r2SCAN meta-GGA gives HfZrGe2O8 (P2) a me* of 0.50 mₑ. DFT-LDA predicts that Ba3F2O5Y2 (I4/mmm, No. 139) has a me* of 0.45 mₑ. GGA-PBEsol predicts that scandium indium gallium nitride (Sc3InGa2N6) (Cm, No. 8) (under biaxial strain of +0.75% in the (001) plane) has a me* of 0.47 mₑ. PBE+D3(BJ) predicts that indium gallium aluminum phosphide (InGaAlP3) (Cm, No. 8) (+1% strain along the [010] axis, no transverse cell relaxation) (remark: doubtful) has a me* of 0.37 mₑ. GGA-PBEsol gives Ge2Bi2Te5 (Cm) (remark: doubtful: the gap is so narrow that the bands may be inverted) a me* of 0.13 mₑ. GGA-PBEsol gives TeGeO4 (Cmmm) a me* of 0.83 mₑ. GGA-PBEsol gives CdZnTe2 (R3m) (+3.38% shear strain between [1-100] and [11-20]) a me* of 0.07 mₑ. AM05 gives O4SiSn (I41md, No. 109) a me* of 0.28 mₑ. DFT-LDA gives tantalum molybdenum rhenium sulfide (TaMo2ReS8) (Pmm2, No. 25) a me* of 0.61 mₑ. GGA-PBEsol gives KYCd2Cl8 (Cm) a me* of 0.52 mₑ. WC gives zinc tin lead chloride (ZnSnPbCl6) (P312, No. 149) (constrained to the CdSnPbCl6 lattice) a me* of 0.34 mₑ. GLLB-SC gives AsP3Sn2Zn2 (C2, No. 5) (under biaxial strain of +1% in the (010) plane) a me* of 0.07 mₑ. r2SCAN meta-GGA gives Ba6GeO10Si (I-42m, No. 121) a me* of 0.58 mₑ. vdW-DF2 predicts that Br2CdCl2Hg (P21/m, No. 11) (uniaxial strain ∥ [010]: -0.8%) has a me* of 0.33 mₑ. DFT-LDA gives hafnium zirconium oxide (HfZrO4) (Pc, No. 7) a me* of 1.31 mₑ. GGA-PBEsol predicts that Ga2PAs (Cm) (-2% biaxial strain in the (100) plane) has a me* of 0.35 mₑ. GGA-PBE predicts that sodium lithium sulfide (Na5LiS6) (Amm2, No. 38) has a me* of 0.37 mₑ. TPSS gives Al3B2InN6 (P3m1, No. 156) a me* of 0.48 mₑ. LAK predicts that GeHf5N8 (Pm, No. 6) (remark: doubtful) has a me* of 0.46 mₑ. GGA-PBEsol predicts that lanthanum yttrium aluminum oxide (LaYAl2O6) (I-42m, No. 121) (under biaxial strain of -1.5% in the (001) plane) has a me* of 0.63 mₑ. GGA-PBEsol predicts that strontium lead tin oxide (Sr2PbSnO6) (Fm-3m, No. 225) (constrained to the Sr2TiSnO6 lattice) has a me* of 0.20 mₑ. PBE+D3(BJ) gives ReSSe (P-1, No. 2) (under biaxial strain of -1% in the (001) plane) (remark: doubtful) a me* of 1.22 mₑ. revTPSS predicts that calcium titanium oxide (CaTiO3) (Pm-3m, No. 221) (constrained to the CaSnO3 lattice) has a me* of 0.63 mₑ. LAK predicts that yttrium scandium aluminum nitride (YScAl2N4) (Pmm2, No. 25) (under biaxial strain of -3% in the (001) plane) (remark: doubtful) has a me* of 0.37 mₑ. GGA-PBEsol gives GeO4Si (C2, No. 5) (-1.5% strain along the [001] axis, no transverse cell relaxation) a me* of 0.63 mₑ. GGA-PBE gives O5SSn (Pnma, No. 62) a me* of 0.31 mₑ. PBE+D3(BJ) predicts that cubic F2Sr (Fm-3m, No. 225) (under biaxial strain of +1% in the (001) plane) has a me* of 0.52 mₑ. PBE+D3(BJ) predicts that cadmium mercury zinc telluride (CdHgZn2Te4) (Cm, No. 8) has a me* of 0.04 mₑ. r2SCAN meta-GGA predicts that C2SiTi (Cm, No. 8) (remark: doubtful) has a me* of 4.81 mₑ. GGA-PBE predicts that zinc oxide (ZnO) (F-43m, No. 216) (under +3.6% shear between [001] and [110]) has a me* of 0.13 mₑ. In the lab, unstrained ZnO (hexagonal (C6v), P63mc) shows an electron mass of 0.28 m_e (single crystal). GGA-PBE gives Cs2NaInCl6 (Fm-3m) (+0.8% biaxial strain in the (001) plane) a me* of 0.44 mₑ. GGA-PBE predicts that Hf2O8SiZr (Pmm2, No. 25) has a me* of 0.40 mₑ.